First-principles data

Q: What does mBJ give for Th2SeS5 (Pm)?
A: The hole mass (harmonic mean over directions) is 1.610 m_e.